DFT results

CdZnS2 (cadmium zinc sulfide) (space group P3m1) (at the lattice parameters of CdZnSe2) was studied in PBE+D3, where its elastic stiffness c33 equals 77.50 GPa and its elastic stiffness c44 equals 19.50 GPa.